Calculations on AlRhZrMg [F-43m] with DFT-HSE06 yield a calculated electronic band gap of 0.92 eV.
With DFT-HSE06, we obtain for Ga2SrSe2S2 [Cccm] a calculated electronic band gap of 3.23 eV.
With DFT-HSE06, we obtain for Bi4Rh2Ba3 [C2/m] a calculated electronic band gap of 0.00 eV.
Calculations on Cu2NbZrGe4 [P4mm] with DFT-r2SCAN yield a calculated electronic band gap of 0.00 eV.